DFT results

r2SCAN+rVV10 run on tetragonal PbTiO3(001) thin film (space group P4mm) with vanadium (001) top and bottom electrodes shorted together, 17 cation planes thick, ending in TiO2, bcc V strained to fit the film, abrupt single-domain model, at the interface that the polarization points away from (remark: not checked against measurements; the electrode is strained by up to 7.9%) finished: interfacial O–V contact density (O in the film, V in the electrode) = 13.3 per nm², closest O(film)···V(electrode) contact = 1.89 Å, average O–V contact length (O in the film, V in the electrode) = 1.89 Å, interfacial Ti–V contact density (Ti in the film, V in the electrode) = 26.6 per nm², closest Ti(film)···V(electrode) contact = 3.02 Å, average Ti–V contact length (Ti in the film, V in the electrode) = 3.02 Å